Simulation summary

We ran r²SCAN on Ni3Au2AgIn2 (space group No. 38) and found that its ΔE_f is 0.01 eV/atom.

We ran GGA-PBEsol on TlAsH4 (space group No. 5) and found that its ΔE_f is 0.27 eV/atom.

We ran GGA-PBEsol on Cu2GaAlO4 (space group No. 164) and found that its ΔE_f is -1.77 eV/atom.

When Ca3SnGe5P6 (space group No. 8) is calculated with DFT-LDA (remark: doubtful: it includes the strain energy of another functional's geometry), the ΔE_f is -0.51 eV/atom.